* 4H-silicon carbide, B$_{\mathrm{C}}$–Mg$_{\mathrm{Si}}$, on the quasi-cubic site of C and the quasi-cubic site of Si, net spin 1 μB at charge +2 and 2 μB at charge +1: DFT-r2SCAN (remark: it has rearranged away from the named sites; one charge is never the lowest (negative U); the same atoms are lower as another defect; such barriers missed their lab check, and real ones can be far lower) Marcus barrier height for electron trapping at the defect with charge +2 0.66 eV, Marcus barrier for hole capture in charge state +1 0.30 eV
* aqueous InF2(H2O)-OIn(OH)2(H2O), before any attack on the bond shown by the dash: B3LYP-D4/C-PCM interatomic distance r(In-O) for the bond to the departing group 2.104 Å